DFT results

crystal; symmetry; theory; remark; energy of mixing from HfPt6Ga and HfPt6Al in the P4/mmm structure [meV/atom]
Hf2Pt12AlGa; I4/mmm; LDA (VWN); doubtful: it includes the strain energy of another functional's geometry; 0.604